Calculated properties

1. Ni2SiGe in Pmc21, (010) surface, 11.3 Å thick film: DFT (PBE) work function 4.08 eV